{"compound": "GaAlNAs", "space_group": "P3m1", "method": "WC", "calculated band gap [eV]": 0.00}
{"compound": "hexagonal Y₂In(10-10) slab", "space_group": "P6₃/mmc, No. 194", "system": "13.8 Å film", "method": "GGA-PBEsol", "mean distance to the nearest neighbour [Å]": 3.112, "distance between the film's outermost nuclei [Å]": 12.23, "shortest distance between two atoms [Å]": 2.968}
{"compound": "Pb4SnS2Se3", "space_group": "R-3m", "system": "(11-20) surface, 4.3 Å film", "method": "GGA-PBEsol", "electron affinity [eV]": 3.15}
{"compound": "rock-salt LaSb(110) slab", "system": "6.8 Å film", "method": "GGA-PBEsol", "surface energy [J/m2]": 1.09}
{"compound": "t-ZrO₂(100) slab", "system": "5.4 Å film", "method": "GGA-PBEsol", "surface energy [J/m2]": 1.78, "measured": "ZrO2 (tetragonal, P42/nmc): mean surface energy 0.9 J/m² (powder, nanostructure, surface enthalpy, nanocrystalline, area from XRD crystallite size, oxide melt solution calorimetry)"}
{"compound": "orthorhombic AgCu₂Sn(001) slab", "space_group": "Cmcm, No. 63", "system": "11.0 Å film", "method": "r²SCAN", "surface energy [J/m2]": 0.88}
{"compound": "L10 NiCu", "method": "LDA", "remark": "doubtful: it includes the strain energy of another functional's geometry", "energy of formation [eV/atom]": 0.09}
{"compound": "trigonal AlB₂P₂As", "space_group": "P3m1, No. 156", "method": "PBE+D3(BJ)", "hole mass (harmonic mean over directions) [m_e]": 0.333}
{"compound": "monoclinic HfTeS₂", "space_group": "P2₁/m, No. 11", "system": "atomically thin sheet, 1 layer", "method": "RPBE", "remark": "doubtful: it includes the strain energy of another functional's geometry", "energy of formation [eV/atom]": -0.96}
{"compound": "orthorhombic In₂GaTe₃(100) slab", "space_group": "Immm, No. 71", "system": "4.3 Å film", "method": "LDA", "work function [eV]": 4.85}
{"compound": "tetragonal RhCoAl₂", "space_group": "P4/mmm, No. 123", "system": "neutral rhodium-on-cobalt antisite defect, 32-atom cell", "method": "GGA-PBE", "mean outward shift of the defect site's first shell of neighbours [Å]": 0.042, "largest shift of a host atom [Å]": 0.042}
{"compound": "monoclinic Ga₃Al₂P₅(010) slab", "space_group": "Cm, No. 8", "system": "3.8 Å film", "method": "HSE06@PBE", "electron affinity [eV]": 3.45}
{"compound": "Sn2Si4C5Ge", "space_group": "Cm", "system": "Sb substituting for Si (site 1 of 4), 1 in 12", "method": "r²SCAN", "substitution energy [eV]": 3.47}
{"compound": "Hf₂Ge", "system": "slab model of the (101) surface, about 8 Å thick", "method": "GGA-PBEsol", "density of states within about 0.2 eV of the Fermi level [states/eV per atom]": 0.720}
{"compound": "orthorhombic CuAl₄", "space_group": "Immm, No. 71", "system": "neutral copper vacancy, 35-atom cell", "method": "optB88-vdW", "density of states within about 0.4 eV of the Fermi level [states/eV per atom]": 0.401}
{"compound": "rhombohedral Al₂CS(11-20) slab", "space_group": "R3m, No. 160", "system": "6.9 Å film", "method": "LDA", "ionization energy [eV]": 4.89}
{"compound": "trigonal Ge₂P₂Te", "space_group": "P-3m1, No. 164", "system": "atomically thin sheet, 1 layer", "method": "PET-OMat-S (machine-learned potential)", "remark": "doubtful: it includes the strain energy of another functional's geometry", "energy of formation [eV/atom]": 0.13}
{"compound": "ZnO", "space_group": "I4/mmm", "system": "neutral Zn vacancy, under -0.8% of biaxial strain in the (001) plane, 32-atom cell, Zn-rich", "method": "PET-OMat-S (machine-learned potential)", "defect formation energy [eV]": 3.35}
{"compound": "monoclinic Na₆ZnSn₂(010) slab", "space_group": "C2/m, No. 12", "system": "10.9 Å film", "method": "GGA-PBE", "remark": "doubtful: it includes the strain energy of another functional's geometry", "surface energy [J/m2]": 0.40}
{"compound": "orthorhombic WMoO₆", "space_group": "Pmc2₁, No. 26", "system": "atomically thin sheet, 1 layer", "method": "HSE06@PBE", "remark": "doubtful", "electron affinity [eV]": 7.06}
{"compound": "greenockite (CdS)", "system": "(11-20)-oriented surface, 4.2 Å film", "method": "GGA-PBE", "mean distance to the nearest neighbour [Å]": 2.477, "distance between the film's outermost nuclei [Å]": 2.406, "shortest distance between two atoms [Å]": 2.477}
{"compound": "rhombohedral Ru₄GeSi₃", "space_group": "R3, No. 146", "system": "antimony replacing silicon, 1 in 12", "method": "GGA-PBE", "remark": "doubtful: it includes the strain energy of another functional's geometry", "substitution energy [eV]": 1.99}
{"compound": "Au", "space_group": "Fm-3m", "system": "(001) surface, 8.3 Å film", "method": "revPBE+D3(BJ)", "work function [eV]": 5.04, "measured": "work function 5.47 eV (fcc, single crystal, (001) face)"}
{"compound": "rhombohedral Pb₂TeS(11-20) slab", "space_group": "R-3m, No. 166", "system": "4.4 Å film", "method": "PET-MAD-S 1.6 (machine-learned potential)", "surface energy [J/m2]": 0.20}